A Zn atom (bonded to 4 O; 2.62 Å from the defect) at interstitial H (charge -1; as H on metal; nearest metals Ga at 1.6 Å, In at 2.5 Å, In at 2.5 Å, Zn at 2.6 Å and Ga at 2.6 Å) in low-density amorphous InGaZnO4 (5.53 g/cm³) was studied in HSE06 on r2SCAN geometries (remark: such values missed their lab check; a learned potential made the glass; usually not the lowest form at this charge), where its ⁶⁷Zn quadrupole coupling constant (C_Q) equals 36.6 MHz.